At the DFT (r2SCAN) level, body-centered tetragonal In shows a bulk resistivity at room temperature of 10.5 μΩ-cm. Experiment gives In (I4/mmm) a resistivity of 8.37 μΩ cm (A6).